tetragonal Zn3P2: theory against experiment

Formation energy: calculated: HSE06+D3 -0.23 eV/atom; DFT (LDA) -0.165 eV/atom; r²SCAN+SOC -0.27 eV/atom; PET-MAD (a learned potential that was trained on r²SCAN), at its own relaxed structure and not DFT's -0.293 eV/atom; rVV10 -0.193 eV/atom; PBE0 -0.288 eV/atom; DFT-PBE -0.208 eV/atom; SevenNet-0 (machine-learned potential) -0.21 eV/atom; DFT-HSE06 -0.281 eV/atom; LAK -0.342 eV/atom; DFT-r2SCAN -0.277 eV/atom; PET-MAD-S 1.6 (machine-learned potential) -0.294 eV/atom; DFT-PBEsol -0.166 eV/atom; AM05 -0.168 eV/atom | expt.: -159 kJ/mol, or -0.3296 eV/atom (formation enthalpy, 298 K, relative to white phosphorus); -159.1 kJ/mol, or -0.32969 eV/atom (formation enthalpy, 298 K); -165.3 kJ/mol, or -0.34271 eV/atom (formation enthalpy, 298 K)